compound; space group; system; theory; result
SrW2O6; Pnma; (101) surface; DFT (r2SCAN); electron work function 2.2 eV
Nb3S2; I4/mmm; -; DFT (r2SCAN); heat of formation -0.9 eV atom⁻¹
LaSc2S4; Cmcm; -; DFT (r2SCAN); "optical transmission window width above the lowest-energy plasmon 0.00 eV; width of the hyperbolic energy window 0.23 eV; C*_ab 11; L* 47.7; CIE a* -3; colour coordinate b* -11"
SrLaGa3; Cmcm; -; DFT (r2SCAN); "modulus of elasticity in shear 28 GPa; Young's modulus of elasticity 72 GPa"